{"compound": "In dangling-bond defect (two In–P back bonds, one In–O) in the interfacial region of Al2O3 on In-terminated InP(001)", "system": "0.4 Å into the InP from interface 2, the lower cation-terminated (001) face of InP against Al2O3, total charge 0, reaction: In• + NH3 → In-NH2 + H", "method": "HISS", "remark": "one path at one site in one model; the released atom ends up bonded, not free; not checked against measurements", "saddle-point energy relative to the neutral dangling bond and NH3 at infinite separation [eV]": 1.61, "relative energy of the final state (zero: separated neutral dangling bond and NH3 gas molecule) [eV]": 0.70}